Calculated properties

We ran ωB97M-V//ωB97X-D3(BJ) on the ligand redistribution Al(C2H5)(CH3)2(g) + Zn(C2H5)2(g) → Al(C2H5)2(CH3)(g) + Zn(C2H5)(CH3)(g) (remark: not checked against measurements) and found that its reaction enthalpy at 298 K is -3.2 kJ/mol, its Gibbs energy of reaction at 100 °C and 1 bar is -2.7 kJ/mol, its Gibbs energy of reaction at 200 °C and 1 bar is -2.6 kJ/mol, its Gibbs energy of reaction at 300 °C and 1 bar is -2.5 kJ/mol and its Gibbs energy of reaction at 400 °C and 1 bar is -2.3 kJ/mol.

We ran PBE0-D3(BJ)//ωB97X-D3(BJ) on the gas-phase reaction of Ir(CH2CHCH2)(CO)3 with HI giving the oxidative-addition product IrH(CH2CHCH2)I(CO)3 (remark: the same calculation in ωB97M-V missed its lab check on transition metals' reaction enthalpies; the path may end in a higher isomer of the product) and found that its reaction enthalpy at 298 K is -64.0 kJ/mol.

We ran ωB97M-V//ωB97X-D3(BJ) on the gas-phase abstraction Ni(N,N,N',N'-tetramethylethylenediamine)Cl2 + F → Ni(CH3N(CH3)CH2CHN(CH3)CH3)Cl2 + HF (tmeda: tetramethylethylenediamine) (remark: this method missed its lab check on transition metals' reaction enthalpies; spin-contaminated) and found that its reaction enthalpy at 298 K is -185.4 kJ/mol, its Gibbs energy of reaction at 100 °C and 1 bar is -197.6 kJ/mol, its Gibbs energy of reaction at 200 °C and 1 bar is -200.5 kJ/mol, its Gibbs energy of reaction at 300 °C and 1 bar is -203.4 kJ/mol and its Gibbs energy of reaction at 400 °C and 1 bar is -206.3 kJ/mol.

We ran ωB97M-V//ωB97X-D3(BJ) on the gas-phase protolysis Ga(C2H5)(NH2)2 + NH3 → Ga(NH2)3 + C2H6 and found that its reaction enthalpy at 298 K is -44.2 kJ/mol, its Gibbs energy of reaction at 100 °C and 1 bar is -45.9 kJ/mol, its Gibbs energy of reaction at 200 °C and 1 bar is -47.0 kJ/mol, its Gibbs energy of reaction at 300 °C and 1 bar is -48.2 kJ/mol and its Gibbs energy of reaction at 400 °C and 1 bar is -49.5 kJ/mol.